Computed values

With r2SCAN+rVV10, we obtain for SnAsI [P3m1] a net magnetization of 0.00 μB/atom. Calculations on fluorite-type purple gold with r²SCAN yield an optical reflectance for 633 nm light of 78 %, a 633 nm reflectivity contrast between light polarizations of 0 points and an intermediate principal plasma energy normalized to the largest of 1. Calculations on K2BiH [Pnma] with G0W0 with spin-orbit coupling yield a calculated electronic band gap of 1.53 eV. Calculations on NaAl5Ge [Cmcm] with r2SCAN+rVV10 yield a net magnetization of 0.00 μB/atom.